Formula & System & Functional & Remark & Mean Born effective charge of Ca along a [e] & Mean Born effective charge of Ca along b [e] & Mean Born effective charge of Ca along c [e] & Mean Born effective charge of Ti along a [e] & Mean Born effective charge of Ti along b [e] & Mean Born effective charge of Ti along c [e] \\
\hline
perovskite CaTiO3 with 1 Zn for Ti and 1 O vacancy in 8 formula units & lowest arrangement found, stress-free, space group P1, pseudocubic axes a ≤ b ≤ c & PBEsol on r²SCAN+rVV10 geometries & not checked against measurements & 2.38 & 2.54 & 2.40 & 6.50 & 6.16 & 6.44 \\